DFT results

According to RPBE at r2SCAN's lattice, substitutional phosphorus on the silicon site neighboring hydrogen at an interstitial site in zircon (ZrSiO4) (defect charge -2, C1 point symmetry) (remark: the structure may be metastable in r2SCAN) has a H-P bond distance at the defect site of 1.406 Å.